{"compound": "the gas-phase reaction AlH2F → AlHF + H", "method": "optB88-vdW//PBE0-D3(BJ)", "remark": "not checked against measurements", "ΔH_rxn at 298 K [kJ/mol]": 342.4}
{"compound": "gas-phase reaction AlBr2I → AlBrI + Br", "method": "PBE0-D3(BJ)", "remark": "not checked against measurements", "ΔH_rxn at 298 K [kJ/mol]": 391.7, "entropy of reaction at 298 K and 1 bar [J/(mol K)]": 139}